LiAu2As [Cmme] | r²SCAN | magnetic moment: 0.00 μB per atom
Ce3PbP [Pm-3m, no. 221] | PBE | formation energy: -0.63 eV per atom
Tl2InBr3 [Amm2, no. 38] | DD-RSH-CAM with spin-orbit coupling | calculated excess of the least direct gap over the band gap by DD-RSH-CAM: 0.04 eV
NaAuTe4 [P21/c] | r²SCAN+rVV10 | density: 6.52 g/cm³ | energy above competing phases: 91 meV/atom | cohesive energy: 2.74 eV/atom
NdRu2P2 [I4/mmm] | r²SCAN | formation energy: -1.12 eV per atom
Li2Mn3GaO8 [C2/m, no. 12] | r²SCAN+U | formation energy: -2.10 eV per atom
V8O7F2 [R-3m, no. 166] | r²SCAN+U+rVV10 | volume: 10.8 Å³ per atom
Mg4Mn5(AsO4)6 [P21/c, no. 14] | r²SCAN | largest atomic moment: 4.23 μB | magnetisation: 0.00 T | lead of parallel spins over the best other order: -14 meV per magnetic atom